DFT results

WC gives CuCo$_4$Ni$_3$ [P$\bar{4}$m2, #115] a net spin moment of 1.02 Bohr magnetons per atom.